Calculated properties

Formula & Space group & Method & States at the Fermi level [per eV per atom] \\
\hline
ScNi6Zn6 & Immm & r²SCAN & 0.47 \\
Ag1 Pt5 Si1 & P4/mmm & r²SCAN & 0.73 \\
Ca2Pd6As & R-3m & r²SCAN & 0.27 \\
Ga13 Mg3 & Amm2 & r²SCAN & 0.38 \\
C1 N1 Ti3 Zn1 & P-3m1 & r²SCAN & 0.42 \\
Al4 Co1 Sc1 & Pmma & r²SCAN & 0.33 \\
Co6 Ge4 Sc1 & P-6m2 & r²SCAN & 0.58 \\
Ca6ZnAl & I4/mmm & r²SCAN & 0.70 \\
dhcp Co & - & r²SCAN & 0.63 \\
Ge1 Li1 & I41/a & r²SCAN & 0.056 \\
Mn1 P2 Zr6 & P-62m & r²SCAN & 0.58 \\
Ta5Si & Cmmm & r²SCAN & 0.55 \\
LaAgZnAl2 & I-4m2 & r²SCAN & 0.37 \\
Ba2PbPaS6 & P21/c & r2SCAN+rVV10 & 0.42 \\
Sn10 Y11 & I4/mmm & r²SCAN & 0.59 \\
BaMg6Ga2 & P4/mmm & r²SCAN & 0.37 \\